First-principles data

r²SCAN+rVV10 with dielectric-dependent hybrid r²SCAN band edges predicts that the CuInSe2 (110)/AlAs (110) interface has an E_v(CuInSe2) - E_v(AlAs) of 0.33 eV.
HSE06 + spin-orbit coupling gives the In0.25Ga0.75As0.4375P0.5625/AlP0.0625As0.9375 heterojunction on a (001) GaAs substrate an E_c(AlP0.0625As0.9375) - E_c(In0.25Ga0.75As0.4375P0.5625) of 0.016 eV, an E_v(In0.25Ga0.75As0.4375P0.5625) - E_v(AlP0.0625As0.9375) of 0.372 eV, a calculated band gap of In0.25Ga0.75As0.4375P0.5625 of 1.598 eV and a calculated band gap of AlP0.0625As0.9375 of 1.987 eV.